When In4Ca4SbAs3 (space group No. 160) is calculated with PBE (remark: doubtful: it includes the strain energy of another functional's geometry), the mixing enthalpy with respect to R3m CaInSb and R3m CaInAs is 8.020 meV atom⁻¹.